Computed values

1. CrP2 (space group P63/mmc): PET-OMat-S (machine-learned potential) (remark: without LO-TO splitting) highest Γ-point phonon frequency 550 1/cm
2. monoclinic SbCl₅ (space group P2₁/c, No. 14): optB88-vdW (remark: doubtful: it includes the strain energy of another functional's geometry) formation energy per atom -0.84 eV/atom